Simulation summary

Within r2SCAN, an O atom (bonded to 1 In and 3 Zn; 2.59 Å from the defect) at an O vacancy holding one H (charge -1; as H on metal; the missing O was bonded to 1 In and 3 Zn; nearest metals Zn at 1.5 Å, Zn at 1.7 Å, Zn at 1.8 Å, Zn at 2.6 Å and Zn at 2.9 Å) in amorphous indium-zinc oxide (1:3 In:Zn) (remark: such values missed their lab check; a learned potential made the glass; metals trap two of the electrons, and in HSE06 such forms are almost never as stable as charge +1) is found to have a ¹⁷O quadrupolar coupling constant C_Q of -2.31 MHz and a quadrupolar asymmetry of 0.89.